Compound; Symmetry; Case; Functional; Calculated band gap [eV]
Cs3SbF6; R3; on the lattice of Rb3SbF6; RS-DDH; 7.55